Calculated properties

Task: estimate the SCAN+rVV10 result for orthorhombic Cr2FeAl (Pmmm, No. 47) (-1.2% biaxial strain in the (001) plane) (remark: doubtful).
Answer: volume per atom 12.2 Å³/atom

Q: What does DFT-PBEsol give for In2SSe2 (I41md)?
A: The hole effective mass mh* harmonically averaged over directions is 0.422 m_e.

Q: What does DFT (r2SCAN) give for scheelite-type BaWO4 (I4_1/a, No. 88)?
A: The single-crystal elastic constant C44 is 28.47 GPa, the Voigt-Reuss-Hill Poisson ratio ν_VRH is 0.319, the longitudinal wave velocity of the polycrystalline aggregate is 3.947 km s⁻¹, the polycrystalline shear wave velocity is 2.037 km s⁻¹ and the elastic Debye temperature θD is 264.8 K.

Q: What does rev-vdW-DF2 give for antifluorite Li2Te (Fm-3m, No. 225) (-1.5% biaxial strain in the (001) plane)?
A: The lowest zone-centre optic mode frequency (negative when imaginary) is 256.1 cm⁻¹.

Q: What does vdW-DF3-opt1 give for hexagonal Ba3Ca (P-6m2, No. 187) (remark: doubtful)?
A: The average Fermi velocity is 1.995 10⁵ m/s.

Q: What does DFT (LDA) give for tetragonal LaRu2Cu2C (P4/mmm, No. 123)?
A: The density of electronic states g(E) within roughly 0.2 eV on either side of the Fermi level is 0.835 states/eV per atom.

Task: estimate the DFT-PBEsol result for monoclinic MgZn4HgO6 (C2, No. 5).
Answer: E_form -1.35 eV atom⁻¹

Task: estimate the BEEF-vdW result for Zr2CoSi2 (Immm).
Answer: volume per atom 16.0 Å³/atom

Q: What does DFT-PBEsol give for tetragonal YAgSe2 (P-42_1m, No. 113) (remark: doubtful)?
A: The ε(0) is 18.1.

Q: What does DFT-PBEsol give for NaLiNb2O4 (P-3m1) (1 + 1 superlattice)?
A: The mean clamped-ion dielectric constant is 8.254, the isotropic average of the lattice thermal conductivity tensor at 300 K is 21.75 W/(m K), the in-plane (⊥ c) lattice thermal conductivity at 300 K is 30.15 W/(m K), the lattice contribution to the c-axis thermal conductivity at 300 K is 4.943 W/(m K), the Tr(κL)/3 at 300 K with zero isotopic mass variance is 21.92 W/(m K) and the static refractive index n(0) averaged over directions is 2.873.

Q: What does DFT-PBEsol give for Nb2PtAl3 (Cmmm) (+2% biaxial strain in the (001) plane)?
A: The volume per atom is 16.0 Å³/atom.

Q: What does DFT-PBEsol give for rhombohedral Fe3Mo3Ge2 (R32, No. 155)?
A: The E_form is -0.01 eV atom⁻¹.